r2SCAN+rVV10 predicts that SiMe3Cl adsorbed on hydroxylated α-Al2O3(1-102), with 4.1 terminal OH and 4.1 bridging OH per nm² (coverage 0.82 per nm², reacted: split into SiC3H9 (on O) and Cl (on Al), 1 Si-Cl bond opened) (remark: not checked against measurements; other products may be lower) has a reactive adsorption energy from the gas (negative if exothermic) of -1.82 eV.